Calculated properties

monoclinic Co3NiGe4 [C2/m] was studied in HSE, where its formation energy equals 0.0 eV/atom. tetragonal ordered PbZr0.5Ti0.5O3 [P4/mmm] was studied in mBJ (remark: doubtful), where its mean electron effective mass equals 1.01 m_e. Within HSE, tetragonal Pb2ZrO2Se2 [I4/mmm] (uniaxial strain ε = +3% along [110]) is found to have a mean transverse strain of -0.672 %. Within HSE, InAl5As5Sb [Cm] (on the lattice of InAl5P5Sb) is found to have a calculated band gap of 1.5 eV. Ti2Nb2C3 [R-3m] was studied in MACE-MPA-0 (machine-learned potential), where its volume equals 12 Å³/atom. ZrTa6C7 [C2/m] (+1% biaxial strain in the (001) plane) was studied in r²SCAN, where its density of states within about 0.4 eV of the Fermi level equals 0.287 states/eV per atom, its energy relative to the unstrained cell equals 4.584 meV/atom and its mean in-plane stress, positive in tension equals 6.372 GPa. Within r2SCAN+rVV10, triclinic PbSnTe2 [P-1] is found to have a volume of 33 Å³/atom. Within rVV10, monoclinic ordered MoS0.5Te0.75Se0.75 [Pm] is found to have a volume of 22 Å³/atom.